Simulation summary

MgSm₂Y in P4mm; HISS; DOS near EF (about ±0.2 eV) 0.612 states/eV per atom; spin polarization near the Fermi level 1.25 %; largest atomic spin magnetic moment 6.363 μB
K₃LuBr₆ in R3; r²SCAN; low-frequency dielectric constant 6
V₂Si in I4/mcm, using the Mo₂Si cell parameters; DFT-LDA; DOS near EF (about ±0.2 eV) 1.230 states/eV per atom
ordered In₀.₂₅Ga₀.₇₅N in R3m, shear strain of +2.25% between the [11̄00] and [112̄0] directions; HSE; lowest optical phonon frequency at Γ (imaginary shown as negative) 78.56 cm^-1
Ti₃Mo₂ in I4/mmm; PET-OMAD-S (machine-learned potential); second-order elastic constant C44 0.64 GPa; ν_VRH 0.469
MgGeS₂ in R3̄m; PET-OMat-S (machine-learned potential); volume 19 Å^3/atom
orthorhombic chromium monoboride; HSE; formation energy per atom 0.0 eV atom⁻¹ [measured: formation enthalpy -75.4 kJ/mol (orthorhombic)]
ordered Sn₀.₅Ge₀.₅S₀.₅Te₀.₅ in Cm; HSE; volume 27 Å^3/atom
silver hydride in P6₃/mmc; HSE; calculated energy gap 0.0 eV
MgCd2WO6 in R3, +1.5% shear strain between [0001] and [11-20]; PET-MAD-S 1.6 (machine-learned potential); energy difference ΔE with respect to the unstrained lattice 0.520 meV per atom; shear component of the stress tensor 0.989 GPa
W₂Ni in I4/mcm; MACE-MPA-0 (machine-learned potential); volume 14 Å^3/atom
Mo₃Ag in Immm; LDA (VWN); DOS near EF (about ±0.2 eV) 0.811 states/eV per atom; average Fermi velocity 3.983 10⁵ m/s